First-principles data

Compound & Method & Remark & Activation energy for adatom hopping along the easiest direction [eV] \\
\hline
a single Co adatom on monolayer WSe2 under 3% of biaxial tension & rev-vdW-DF2 & the same calculation in r2SCAN+rVV10 missed its lab check on barriers; a lower route may have been missed; the adatom is metastable, as it's lower once it enters or rearranges the surface & 0.869 \\